Simulation summary

## Ta–ring bond cleavage on Al-terminated Al$_3$Ta(110) (Ta(cyclo[CCHCHCHCH])(CO)$_4$* → Ta(CO)$_4$* + cyclo[CCHCHCHCH]*)
harmonic transition-state theory on rev-vdW-DF2 results
remark: this method missed its lab check on barriers
log10 of the forward rate coefficient in s⁻¹ at 200 °C: 9.9
log10 of the forward rate coefficient in s⁻¹ at 300 °C: 10.5
log10 of the forward rate coefficient in s⁻¹ at 400 °C: 10.9
log10 of the reverse reaction rate per site in s⁻¹ at unit coverages and 300 °C: 9.8

## the gas-phase reaction SiMe3(NHEt) → SiMe3(NH2) + C2H4
transition-state theory on ωB97M(2)//PBE0-D3(BJ) results
remark: not checked against measurements
log10[k∞(200 °C)/s⁻¹]: -19.0
log10[k∞(300 °C)/s⁻¹]: -13.4
log10[k∞(400 °C)/s⁻¹]: -9.4

## NH$_2$/H-terminated AlN(10$\bar{1}$0) (one NH$_2$ on each surface Al, one H on each surface N), band of the antisymmetric N-H stretch of weakly hydrogen-bonded NH2 bonded to Al (3 modes per cell) at the reacting site before the step N-H* + Hf(NEtMe)4 → N-Hf(NEtMe)3* + HNEtMe, supercell cross-section 0.9 nm²
rev-vdW-DF2 results
remark: not checked against measurements
IR band intensity per simulation cell (electric field along the surface normal): 1.0 km/mol

## indium aluminum nitride InAl$_7$N$_8$ (Cm, monoclinic), Mo in an interstitial position, atomically ordered alloy
r2SCAN results
remark: the spin is unsure; a lower state may be missing
Mo local moment for q = +1 (PAW sphere): 0.74 μB

## iodine atom replacing tellurium in a free-standing 2H-MoTe$_2$ monolayer
dielectric-dependent range-separated hybrid r²SCAN results
remark: such values missed their lab check
ε(+/0) − E$_v$: 1.10 eV
E$_c$ − ε(+/0): 0.81 eV
ε(+1/0) − E$_{vac}$: -4.30 eV
ε(0/−) − E$_v$: 1.65 eV
E$_c$ − ε(0/−): 0.25 eV
ε(0/-1) − E$_{vac}$: -3.75 eV

## the reaction MoN(PF3)* → Mo(PF3)* + N* on Mo/N-terminated β-Mo2N(001)
rev-vdW-DF2 results
Mo-N separation at the saddle point for the dissociating bond: 2.69 Å
transition-state imaginary-mode wavenumber with immobile slab atoms, sign dropped: 30 cm^-1
total net Bader charge of the adsorbed species in the TS geometry: -1.41 e
change in forward activation energy on including zero-point energy: -0.05 eV

## MgCp2 adsorbed on Si(111), with one H on each top Si atom, intact molecule, surface coverage 0.87 nm^-2
r²SCAN+rVV10 results
surface deformation energy: 0.00 eV
adsorbate preparation energy: 0.00 eV
adsorbate-surface interaction energy relative to the deformed fragments: -0.35 eV
nonlocal vdW term of the adsorption energy: -0.31 eV

## gas-phase dissociation LiMe → Li + CH3
PBE0-D3(BJ)//ωB97X-D3(BJ) results
remark: not checked against measurements
0 K bond dissociation energy: 1.84 eV

## intermetallic TiAl$_3$ (I4/mmm, tetragonal), Ni-for-Ti substitution, element-rich limits at μ$_i$ = μ$_i$(pure element) or where a vacancy formation energy reaches zero, other compounds neglected
r2SCAN results
remark: not checked against measurements
defect formation energy of dissolved Ni, Ti-rich chemical potentials, bulk Ni reference: 1.41 eV
defect formation energy of dissolved Ni, Al-rich chemical potentials, bulk Ni reference: -0.32 eV

## thermal atomic layer deposition of RhSi from [RhCl(CO)$_2$]2 and then SiH$_3$N(CH$_3$)$_2$ on the silicon-terminated RhSi(011) surface (MnP structure, b < a < c), doses: 10 Pa for 2 s then 100 Pa for 10 s, with 5 s purges
a mean-field microkinetic model on optB88-vdW//rev-vdW-DF2 (worse than guessing on published processes) results
remark: this model missed its lab check; growth from the precursor alone may be false; the model has no sink for the precursor's carbon, so any that stays limits growth; some by-products' volatility is assumed; saturation is unsure, as dense layers rebuild the surface; self-limited growth, with solid C favoured; the amount may depend on the film's assumed reach
net growth per cycle (GPC) of Rh at 300 °C: 26 atoms/nm²
net growth per cycle (GPC) of Si at 300 °C: 35 atoms/nm²

## the reaction C2H5* → C2H4* + H* on Ni/Si-terminated NiSi(010) (axes b < a < c)
r²SCAN+rVV10//rev-vdW-DF2 results
remark: not checked against measurements
ΔE$_r$ (each adsorbed species calculated separately): -0.63 eV

## the gas-phase reaction InCl3(thf) → InCl3 + THF, thf: tetrahydrofuran
a collision-limit estimate on PBE0-D3(BJ) results
remark: not checked against measurements
log10(k∞,max/s⁻¹) at 200 °C: 6.4
log10(k∞,max/s⁻¹) at 300 °C: 8.4
log10(k∞,max/s⁻¹) at 400 °C: 9.8

## interfacial Pd in the Cu(111)/Ta-TaN(0001) coincidence interface (Ta-terminated TaN, WC structure type), 1 solute per 0.66 nm², 4:3 surface unit cell match, twist angle 30°, TaN strain -0.6% and -0.6%
PBEsol results
remark: not checked against measurements; an idealized interface, with no sites tried inside the TaN
segregation energy at the most stable site, relative to a substitutional site in bulk Cu (negative = favorable segregation): -0.22 eV

## fully strained (unrelaxed in-plane) epitaxial Pd layer on Ag(110)
r²SCAN+rVV10 results
remark: this method missed its lab check on wetting; this method wrongly makes the bulk metal magnetic
energy per atom to add ML 1, referenced to strain-free bulk metal (negative if wetting): 0.27 eV
film growth energy per atom for monolayer 2, referenced to the relaxed bulk metal: 0.18 eV
film growth energy per atom for monolayer 3, referenced to the relaxed bulk metal: 0.07 eV
first-monolayer wetting energy per unit area relative to the bulk metal (negative = wetting): 0.36 J/m2

## beta-Si3N4 (P63/m), B on Si's site next to a vacancy of N, charge -1, spin 1/2, on the N site with 3 Si at a mean 1.73 Å, about Cs symmetry, nucleus: N with 3 Si at 1.71 to 1.78 Å, 1.78 Å from the atom with the most spin
PBEsol on HSE06 geometries results
remark: this charge is never the stable one
isotropic ¹⁴N hfcc: 18.2 MHz
axial part b of the ¹⁴N hyperfine interaction (A∥ = a$_{iso}$ + 2b): 1.08 MHz
e²Qq/h (¹⁴N): -2.16 MHz
site spin magnetisation (Voronoi-cell integration): 0.026 electrons

## isolated slab with 6 metal-atom layers built from bulk P42/nmc HfO$_2$ in the (100) orientation, 3.6 x 3.6 x 5.2 Å reference cell for hkl, uncovered surfaces
HSE06 on r²SCAN+rVV10 geometries results
remark: not checked against measurements; the film left that phase as it relaxed, and what it became depends on the search; the k-mesh can miss a band edge
two-surface average ionization energy (IE): 6.68 eV
E$_{ea}$ averaged over the two sides: 1.36 eV
calculated band gap (counting any surface states): 5.32 eV